Simulation summary

According to harmonic transition-state theory on RPBE//rev-vdW-DF2, the elementary step IrF<sub>5</sub>* → IrF<sub>4</sub>* + F* on the Si-terminated (011) surface of IrSi (axes b < a < c) has a log10 of the forward rate constant in s⁻¹ (200 °C) of 11.7, a log10 of the forward rate constant in s⁻¹ (300 °C) of 12.0, a log10 of the forward rate constant in s⁻¹ (400 °C) of 12.1 and a log10 of the backward rate constant in s⁻¹ (300 °C, per site at unit coverages) of -5.2.

According to harmonic transition-state theory on rev-vdW-DF2, CCHCHC(C)C* → CCHCHCC* + C* on Ru(0001) (remark: this method missed its lab check on barriers) has a log10 of the forward rate constant in s⁻¹ (200 °C) of 3.9, a log10 of the forward rate constant in s⁻¹ (300 °C) of 5.6, a log10 of the forward rate constant in s⁻¹ (400 °C) of 6.8 and a log10 of the backward rate constant in s⁻¹ (300 °C, per site at unit coverages) of 3.0.